First-principles data

Task: estimate the one-shot HSE06 on r²SCAN+rVV10 orbitals and geometries result for a freestanding (10$\bar{1}$0)-oriented film of wurtzite AlN (P63mc, 6 cation layers thick) (3×2 cell, bare, 1 Y_Al per 92 Å² cell, dopants in the second cation layer) (remark: not checked against measurements).
Answer: solution energy (taking up rock-salt YN and giving off wurtzite AlN) 1.743 eV per Y

Q: What does RPBE//rev-vdW-DF2 give for the surface reaction C$_{2}$H$_{2}$(ads) → CHC(ads) + H(ads) on IrAl(110) (Al/Ir termination, Al precoverage 15.6 nm⁻²) (slab area 1.02 × 10⁻¹⁴ cm² per cell)?
A: The activation barrier from the adsorbed reactant is 1.79 eV, the reverse activation barrier from the separately adsorbed products is 0.80 eV, the energy of the transition state relative to the gas-phase reactant is 0.40 eV and the energy of the transition state less that on the clean surface, both relative to the gas is 0.78 eV.